Computed values

compound & symmetry & case & method & result \\
\hline
AgInCl4 (silver indium chloride) & I-4 & lattice fixed to that of NaInCl4 & GW (G₀W₀@HSE06) & calculated smallest direct gap 5.117 eV \\
Fe3Ni2 intermetallic & C2/m & - & GGA-PBEsol & lattice parameter along the a axis 11.47 Å; unit cell dimension b 3.982 Å; c-axis length 2.421 Å; ρ 8.681 g/cc; average distance from each atom to its closest neighbor 2.398 Å; angle β between the conventional lattice vectors a and c 99.70 deg \\